DFT results

When niobium arsenide [Pnma] is calculated with r²SCAN, the magnitude of the As quadrupole coupling constant is 47.6 MHz and the highest NQR transition frequency for As is 25.6 MHz.